We ran rev-vdW-DF2 on HCOOH* dissociation to CHOH* + O* on F/Ir(211) with 12.8 F atoms/nm² (1.09 nm² of surface per periodic cell) (remark: the layer rearranges into a higher form than its reference, and a lower one may exist; the barrier may be too low, as DFT didn't follow the whole path) and found that its O-C distance in the transition state (breaking bond) is 2.03 Å, its magnitude of the transition state's imaginary frequency (rigid slab) is 112 cm-1, its net Bader charge on the adsorbate in the transition state is -0.17 e and its zero-point correction to the forward barrier is -0.04 eV.